BaP2Zn2 in I4/mmm, No. 139 was studied in r²SCAN with spin–orbit coupling (remark: The undoped crystal's own electrons and holes change the coefficient by 10 μV/K or more up to 10¹⁸ per cm³ at 300 K, up to 10¹⁹ at 600 K and up to 10²⁰ at 900 K, and the second set's often at heavier doping and lower temperature too. Those values, of which some even have their sign reversed, hang on the gap, and on giving electrons and holes the same relaxation time. r2SCAN usually makes a gap too narrow. HSE06 gives these bands a gap of 0.53 eV), where its intrinsic charge-carrier density (ni, 300 K) equals 5.5e+17 per cm³, its intrinsic charge-carrier density (ni, 600 K) equals 5.8e+18 per cm³ and its intrinsic charge-carrier density (ni, 900 K) equals 1.8e+19 per cm³.
Conduction-band electrons in Ag2BaS3SeSn in P1, No. 1 was studied in r²SCAN with spin–orbit coupling (remark: The undoped crystal's own electrons and holes change the coefficient by 10 μV/K or more up to 10¹⁸ per cm³ at 900 K, and the second set's often at heavier doping and lower temperature too. Those values hang on the gap, and on giving electrons and holes the same relaxation time. r2SCAN usually makes a gap too narrow. HSE06 gives these bands a gap of 1.21 eV), where its Seebeck coefficient (1e+18 cm⁻³ doping, 600 K) equals -436 uV/K, its Seebeck coefficient (1e+19 cm⁻³ doping, 600 K) equals -245 uV/K and its Seebeck coefficient (1e+20 cm⁻³ doping, 600 K) equals -90 uV/K.
GePtSe3 in C2/m, No. 12 was studied in HSE06 with spin–orbit coupling, where its intrinsic thermopower at 900 K with a scattering rate proportional to the density of states equals -635 uV/K.
Within PBEsol with spin–orbit coupling, Y2HfN3 in Immm is found to have a λ of 0.37, a share of the total EPC constant due to the three lowest-frequency phonon branches of 19 %, a superconducting transition temperature of 0.33 K, an anisotropic Tc of 0.36 K, a McMillan superconducting critical temperature of 0.41 K and an Allen–Dynes Tc of 0.41 K.